DFT results

LAK on r2SCAN geometries gives an O atom (bonded to 2 In and 2 Zn; 2.95 Å from the defect) at an O vacancy holding one H (charge -1; as H on metal; the missing O was bonded to 2 In, 1 Ga and 1 Zn; nearest metals Ga at 1.7 Å, Zn at 2.6 Å, In at 2.6 Å, In at 3.0 Å and Zn at 3.4 Å) in amorphous InGaZnO4 with a low mass density of 4.75 g cm⁻³ (remark: such values missed their lab check; a learned potential made the glass; it may ionize in a larger cell; metals trap two of the electrons, and in HSE06 such forms are almost never as stable as charge +1; includes a lasting rearrangement of the glass) an oxygen-17 quadrupolar coupling C_Q of 2.38 MHz.
r2SCAN meta-GGA predicts that an O atom (bonded to 2 In and 2 Zn; to 1 In and 2 Zn without the defect; 2.62 Å from the defect) at interstitial H (charge -1; as H on metal; nearest metals In at 1.8 Å, Zn at 2.3 Å, Zn at 2.6 Å, Zn at 2.7 Å and In at 3.2 Å) in a-InZnO (In:Zn = 1:1) (remark: such values missed their lab check; a learned potential made the glass; usually not the lowest form at this charge) has an oxygen-17 quadrupolar coupling C_Q of 1.81 MHz and a quadrupolar asymmetry of 0.14.
HSE06 on r2SCAN geometries gives an O atom (bonded to 1 In, 1 Ga and 2 Zn; 3.90 Å from the defect) at interstitial H (charge -1; as H on metal; nearest metals Zn at 1.8 Å, In at 1.8 Å, Ga at 2.5 Å, Ga at 3.1 Å and In at 3.2 Å) in non-crystalline In–Ga–Zn oxide with [In]:[Ga]:[Zn] = 2:2:1 (remark: such values missed their lab check; a learned potential made the glass; usually not the lowest form at this charge) an oxygen-17 quadrupolar coupling C_Q of -2.41 MHz.
HSE06 on r2SCAN geometries predicts that an O atom (bonded to 3 In and 1 Ga; 3.71 Å from the defect) at an O vacancy holding two H (charge 0; as two H on metals; the missing O was bonded to 3 In; nearest metals In at 1.7 Å, In at 2.3 Å, In at 2.3 Å, In at 3.1 Å and In at 3.6 Å) in non-crystalline In–Ga–Zn oxide with [In]:[Ga]:[Zn] = 10:1:1 (remark: such values missed their lab check; a learned potential made the glass) has an oxygen-17 quadrupolar coupling C_Q of 2.20 MHz.
LAK on r2SCAN geometries predicts that an O atom (bonded to 2 Ga and 2 Zn; 2.78 Å from the defect) at an O vacancy holding two H (charge +2; as one H on metal and a hydroxyl; the missing O was bonded to 2 Ga and 1 Zn; nearest metals Ga at 1.8 Å, Ga at 1.9 Å, Zn at 2.3 Å, Zn at 2.7 Å and Zn at 3.6 Å) in amorphous Ga-Zn oxide (Ga:Zn = 1:2) (remark: such values missed their lab check; a learned potential made the glass) has an oxygen-17 quadrupolar coupling C_Q of -3.36 MHz.